Simulation summary

amorphous SiO2 with 1.4 × 10¹⁴ free OH groups/cm², etch step (*O)3SiF + HF(g) + NH3(g) → (*O)2SiF2 + *OH + NH3(g) (HF breaking the Si-O back bond, with NH3 as the proton's relay), at the Si that starts bonded to F at 1.58, O at 1.63, O at 1.63 and O at 1.65 Å, whose 1.65 Å bond breaks, 1.45 nm² cell by HSE06-D3(BJ)//r²SCAN+rVV10 (remark: one patch of a glass that a learned potential made; one site of one small amorphous model; the saddle covers only a later part of the step; the surface is metastable, as it has a lower form) → theoretical energy gap E_g of the thin slab with its surface states at the transition state 6.71 eV
Ge(111) surface with each topmost Ge atom bonded to one Br atom, etch step (*Ge)3GeBr + H(g) → (*Ge)2GeHBr + *Ge• (H• breaking the Ge-Ge back bond), 1.25 nm² cell by HSE06-D3(BJ)//r²SCAN+rVV10 (remark: its k-points omit Γ, so the gap may be too wide) → theoretical pre-reaction bandgap of the thin slab with surface states 1.68 eV, pre-reaction highest occupied energy level of the slab with respect to vacuum -6.07 eV, slab LUMO energy vs. vacuum before the reaction step -4.39 eV
α-Al2O3(0001) bearing 15.3 bridging OH per nm² (hydroxylated), reaction O-H* + TiI4 → O-TiI3* + HI (first ligand exchange), 1.37 nm² cell by r²SCAN+rVV10 → theoretical pre-reaction bandgap of the thin slab with surface states included 4.97 eV, theoretical post-reaction bandgap of the thin slab with surface states included and any volatile product desorbed 1.74 eV
hydroxylated monoclinic HfO2 (-111) with terminal and bridging OH densities of 2.3 and 2.3 nm⁻² respectively, reaction OH* + N2H4 → NHNH2* + H2O (surface group's replacement), 1.31 nm² cell by HSE06-D3(BJ)//r²SCAN+rVV10 → theoretical pre-reaction bandgap of the thin slab with surface states included 5.93 eV, vacuum-aligned highest occupied eigenvalue of the initial slab -7.76 eV, energy of the slab's lowest unoccupied state relative to the vacuum level before reaction -1.83 eV, theoretical post-reaction bandgap of the thin slab with surface states included and any volatile product desorbed 4.62 eV, vacuum-aligned highest occupied eigenvalue of the slab in the final state without any gas-phase product -5.88 eV, post-reaction slab LUMO (vs. vacuum, any volatile product removed) -1.25 eV